* BiCuBa2O6 (#139), neutral O monovacancy (V_O) (site 1 of 2), supercell of 40 atoms: DFT (r2SCAN) total magnetic moment per cell 0.065 Bohr magnetons, highest spin moment of any atom 0.009 Bohr magnetons
* NiNb3S6 (#182), Mn-for-Ni substitution (Mn_Ni), 1 of 4 replaced: hybrid DFT (HSE06) total magnetic moment per cell 10.43 Bohr magnetons, highest spin moment of any atom 4.421 Bohr magnetons
* GaIn7Se4S4 (#1), Br-for-Se substitution (Br_Se) (site 1 of 4), 1 of 8 replaced: r2SCAN+D4 (remark: doubtful: the moment doesn't fit the electron count, so bands are partly filled on this k-mesh) total magnetic moment per cell 0.771 Bohr magnetons, highest spin moment of any atom 0.060 Bohr magnetons
* BaO6Br2 (#15), neutral Ba monovacancy (V_Ba), supercell of 36 atoms: DFT-PBEsol total magnetic moment per cell 2 Bohr magnetons, highest spin moment of any atom 0.118 Bohr magnetons